r²SCAN+D3(BJ) run on monoclinic GaSnSe [C2/m] finished: electronic density of states near the Fermi level (within about 0.4 eV) = 0.248 states/eV per atom
PBEsol run on tetragonal InScTi2Ag2 [I4mm] finished: electronic density of states near the Fermi level (within about 0.4 eV) = 1.096 states/eV per atom, spin polarization near the Fermi level = 9.34 %, G_Hill = 35.14 GPa, Young's modulus (Voigt–Reuss–Hill average) = 94.47 GPa, highest zone-center phonon frequency of the computed cell = 244.1 1/cm, largest local magnetic moment (spin contribution) = 0.871 μB
HISS run on orthorhombic Th2SiGeSe2 [Immm] finished: electronic density of states near the Fermi level (within about 0.4 eV) = 0.117 states/eV per atom
PBEsol run on orthorhombic Hf3Ir6Zn2Ga [Immm] finished: electronic density of states near the Fermi level (within about 0.4 eV) = 0.299 states/eV per atom, G_Hill = 79.40 GPa, Young's modulus (Voigt–Reuss–Hill average) = 214.0 GPa, Hill-averaged Poisson ratio = 0.347, longitudinal wave velocity of the polycrystalline aggregate = 4.457 km s⁻¹, transverse wave speed c_T in a polycrystalline solid = 2.155 km s⁻¹